Simulation summary

Compound; Space group; Method; Remark; Energy of mixing from HgTe and CdTe in the F-43m structure [meV/atom]
Cd3HgTe4; P-43m; LDA (VWN); doubtful: it includes the strain energy of another functional's geometry; 3.391
CdHgTe2; P-4m2; revTPSS; -; 4.894